Computed values

| compound | case | theory | remark | result |
|---|---|---|---|---|
| a-InGaZnO4 model prepared by cooling at 270 K/ps | Zn atom (bonded to 4 O; 3.29 Å from the defect) at interstitial H (charge -1; as H on metal; nearest metals In at 1.8 Å, Zn at 2.1 Å, In at 2.8 Å, Ga at 3.1 Å and Zn at 3.3 Å) | HSE06 on r2SCAN geometries | such values missed their lab check; a learned potential made the glass; usually not the lowest form at this charge; includes a lasting rearrangement of the glass | ⁶⁷Zn quadrupole coupling C_Q (eQV_zz/h) 25.2 MHz |
| zinc-blende SiGe | rhenium atom occupying a silicon lattice site, atomically ordered alloy, net magnetization 1 μB/cell (q = 0), 0 μB/cell (q = -1) | hybrid DFT (HSE06) | from an extrapolated curve; such barriers missed their lab check, and real ones can be far lower | hole capture barrier E_b (classical, CCD, initial charge state q = -1) 0.98 eV |
| clean (110) surface of tungsten | reaction MoOCl4 → MoOCl3* + Cl* at a full inhibitor layer of bis(dimethylamino)dimethylsilane (bound by SiMe2(NMe2)2 → SiC4H12N* + C2H6N*; 1.3 per nm²), supercell area 1.48 nm², p_gas = 10 Pa | transition-state theory on r2SCAN+rVV10 | not checked against measurements; from a constrained structure, not a true saddle; other bonds change too; with estimated vibrations | log10 of the net rate per site in s⁻¹ at 250 °C, ignoring competing reactions 4.2; log10 of the net rate per site in s⁻¹ at 400 °C, ignoring competing reactions 4.1; log10 of the net rate per site in s⁻¹ at 550 °C, ignoring competing reactions 4.1 |
| methylated a-SiO2 (SiOCH model) with 2.8 Si-CH3 and 1.4 OH per nm² | NH3 adsorbed on a full inhibitor layer of bis(dimethylamino)dimethylsilane (bound by SiMe2(NMe2)2 + H* → SiC4H12N* + C2H7N; 0.7 per nm²), supercell area 1.45 nm², p_gas = 10 Pa | transition-state theory on r2SCAN+rVV10 | this method missed its lab check on layers' densities and losses; one patch of a glass that a learned potential made; the slab may have a lower form | log10 θ_eq of the intact molecule at 250 °C, neglecting reactions -6.9 |